Formula	Space group	System	Functional	Orientationally averaged effective hole mass (harmonic average) [m₀]
Al2PAs	Pmn21, No. 31	-1.2% axial strain in the [010] direction	OFR2	0.410